First-principles data

DFT (r2SCAN) predicts that Rh2Zn4GeSi [P-6m2] has a lightness in the CIE L*a*b* color space of 74, an a* of 1, a b* value of -7 and a colour coordinate C* (CIELAB) of 7.
DFT (r2SCAN) predicts that BaLa2Au6 [P6/mmm] has a calculated band gap in the presence of spin-orbit coupling of 0.00 eV.
r2SCAN+rVV10 gives Ba2USbSe6 [P21/c] a ⟨V_Bader⟩(Ba) of 27.8 Å^3, a ⟨V_Bader⟩(U) of 19.7 Å^3, a ⟨V_Bader⟩(Sb) of 21.0 Å^3 and a ⟨V_Bader⟩(Se) of 34.7 Å^3.
DFT (r2SCAN) gives Zr2Rh3Pd3 [Pmmm] a volume per atom of 15.6 A^3/atom.
DFT (r2SCAN) gives Li2PaRuO6 [R-3] an electron occupation of the 6d subshell per protactinium atom of 1.6, a barycentre of the filled part of the Pa 6d band referenced to the valence band edge Ev of -3.74 eV, an electron occupation of the 5f subshell per protactinium atom of 1.5, a barycentre of the filled part of the Pa 5f band referenced to the valence band edge Ev of -2.34 eV, an electron occupation of the 4d subshell per ruthenium atom of 5.5 and a barycentre of the filled part of the Ru 4d band referenced to the valence band edge Ev of -4.19 eV.
r2SCAN+U predicts that LaCr4Am3O12 [Pm] has a zz component of the La electric-field-gradient tensor in its principal axis system of 15.0 ×10²¹ V/m², a La quadrupolar asymmetry parameter ηQ of 0.41, an absolute value of the nuclear quadrupole coupling constant of lanthanum of 74.9 MHz and a highest nuclear quadrupole resonance frequency of lanthanum of 15.8 MHz.
DFT (r2SCAN) predicts that Ti2Fe2CoPtAl2 [P-4m2] has a ⟨V_Bader⟩(Ti) of 9.2 Å^3, a ⟨V_Bader⟩(Fe) of 15.6 Å^3, a ⟨V_Bader⟩(Co) of 17.4 Å^3, a ⟨V_Bader⟩(Pt) of 24.3 Å^3 and a ⟨V_Bader⟩(Al) of 6.5 Å^3.
r2SCAN+rVV10 gives Pr2Ni2I [Cmcm] (remark: 4f levels left out) a calculated VBM–CBM gap of 0.00 eV.